O2 W1 (Pbcn); DFT-r2SCAN; formation energy from the elements -2.05 eV atom⁻¹ [observed: O2 W1 (monoclinic, P21/c): formation enthalpy -589.5 kJ/mol (298 K)]
O7 Sb2 Sn1 (P2₁/c); r²SCAN+rVV10; formation energy from the elements -1.63 eV atom⁻¹